Calculated properties

formula  symmetry  case  method  remark  result
BiO₆Sr₃  R3̄  -  TASK  -  near-Fermi-level density of states (DOS, window half-width ≈ 0.4 eV) 1.123 states/eV per atom
Ge₂La₃Pt₄(0 1 0) surface  C2/m  6.5 Å thick film  DFT-PBEsol  -  near-Fermi-level density of states (DOS, window half-width ≈ 0.2 eV) 0.847 states/eV per atom
CrTa₇  R3̄m  neutral tantalum vacancy (site 1 of 3), 32-site supercell  r2SCAN+rVV10  -  near-Fermi-level density of states (DOS, window half-width ≈ 0.4 eV) 1.117 states/eV per atom
Ni₂Se₃(101̄1) surface  R3̄c  7.5 Å thick film  r2SCAN+rVV10  -  near-Fermi-level density of states (DOS, window half-width ≈ 0.2 eV) 0.666 states/eV per atom
Ni₃RuSi₄  R3  antimony substituting for silicon (next to 6 Ni, 1 Ru and 6 Si), 1-in-16 replacement  r2SCAN+SOC  doubtful: it includes the strain energy of another functional's geometry  ΔE_sub 2.38 eV
Y6NiI10  P-1  Te substituting for I (site 2 of 5), 5% Te  r2SCAN+rVV10  doubtful  computed largest Eg near the Fermi energy 0.365 eV
AlGaPdRu  F4̄3m  silicon substituting for gallium, 1-in-8 replacement  DFT-PBEsol  -  near-Fermi-level density of states (DOS, window half-width ≈ 0.4 eV) 0.405 states/eV per atom
H₂O₂PRb  Pnma  cesium substituting for rubidium, x_Cs = 12.5%  hybrid DFT (HSE06)  -  computed largest Eg near the Fermi energy 6.678 eV; computed ε(lowest unoccupied) − ε(highest occupied) 6.678 eV
Co₃Cu₃Ni₂  P2/m  -  rev-vdW-DF2  doubtful: it includes the strain energy of another functional's geometry  formation energy 0.12 eV/atom
I₆MnRb₂(1 1 1) surface  Fm3̄m  6.4 Å thick film  mTASK  -  net magnetization 0.33 μB per atom
InMg₃Zn₂  P4/mmm  -  MS-B86bl  -  near-Fermi-level density of states (DOS, window half-width ≈ 0.2 eV) 0.332 states/eV per atom
As₃MoPTa₃  Cm  neutral tantalum vacancy (site 1 of 3), 24-site supercell  r2SCAN+SOC  -  near-Fermi-level density of states (DOS, window half-width ≈ 0.4 eV) 0.330 states/eV per atom
MoN₂Zr  R3̄  -  DFT (r2SCAN)  -  unit-cell edge length a 5.153 angstrom; lattice constant c 17.40 angstrom
ClHfSe₂Tl(0 0 1) surface  P2₁/m  8.5 Å thick film  N12  -  computed band gap 1.22 eV
ordered Ca₂Al₀.₅Ga₁.₅O₅  C2  -  hybrid DFT (HSE06)  -  computed band gap 4.36 eV
Co₅IrNi  I4mm  indium substituting for iridium, 1-in-5 replacement  DFT-PBEsol  -  ΔE_sub 0.23 eV